Calculated properties

crystal & symmetry & theory & remark & magnetic moment [μB per atom] \\
\hline
Ta3CoB4 & Cmcm & r²SCAN & - & 0.0 \\
Os$_2$NiO$_6$ & P4$_2$/mnm & r2SCAN+U & the magnetic order is undecided & 0.0 \\
NiCs$_3$F$_7$ & P4/mbm & r2SCAN+U & - & 0.0 \\
KAlBi & Immm & r²SCAN & - & 0.0 \\
Ni$_2$LuO$_4$ & Fd$\bar{3}$m & r²SCAN & - & 0.4 \\
MoZrAlS$_5$ & R3m & r2SCAN+rVV10 & the magnetic order is undecided & 0.0 \\
BeTaB & P4$_2$mc & r²SCAN & - & 0.0 \\
Cu$_2$Ge$_2$Te$_3$ & P1 & r2SCAN+rVV10 & - & 0.0 \\
Be$_2$SiO$_4$ & Pnnm & r²SCAN & - & 0.0 \\
LaNbF7 & P21 & r2SCAN+rVV10 & the magnetic order is undecided & 0.0 \\
LiFeSO$_4$F & C2/m & r2SCAN+U & - & 0.0 \\
Ag4ZnS3 & P-1 & r2SCAN+rVV10 & - & 0.0 \\
TaGaPtTe$_5$ & P31m & r2SCAN+rVV10 & the magnetic order is undecided & 0.0 \\
TiYN$_2$ & Pnma & r²SCAN & - & 0.0 \\
Al$_2$N & I4$_1$/amd & r²SCAN & - & 0.0 \\
CaHfB$_6$H$_{24}$ & Fm$\bar{3}$ & r2SCANh & - & 0.0 \\
MoTa$_2$C$_2$ & P4mm & r²SCAN & - & 0.0 \\
CaRu2Se5 & P-1 & r²SCAN & - & 0.0 \\
MgGe$_2$As$_2$ & I4$_1$/amd & r2SCAN+rVV10 & - & 0.0 \\
NiHf2Te2 & P-3m1 & r2SCAN+rVV10 & - & 0.0 \\
Mo$_3$C$_2$ & R$\bar{3}$c & r²SCAN & - & 0.0 \\
WSc$_2$N$_4$ & P$\bar{3}$m1 & r²SCAN & - & 0.0 \\
MoAu$_2$PtO$_6$ & Cmc2$_1$ & r²SCAN & - & 0.0 \\
MoTcP2 & P63/mmc & r²SCAN & - & 0.0 \\
Sc$_2$CuTe$_2$F$_4$ & Amm2 & r2SCAN+rVV10 & - & 0.0 \\
Ta$_3$B & P2/m & r²SCAN & - & 0.0 \\
NaAgNO$_3$F & P2$_1$2$_1$2$_1$ & r²SCAN & - & 0.0 \\
Rh$_3$CoO$_6$ & R3 & r2SCAN+U & - & 0.2 \\
BiY$_3$O$_6$ & Cmc2$_1$ & r2SCAN+rVV10 & - & 0.0 \\
Sn2ClF3 & P213 & r²SCAN & - & 0.0 \\
Ga$_3$PtSc$_4$ & Amm2 & r²SCAN & the magnetic order is undecided & 0.1 \\
FeK$_4$Te$_3$ & C2/c & r²SCAN & the magnetic order is undecided & 0.1 \\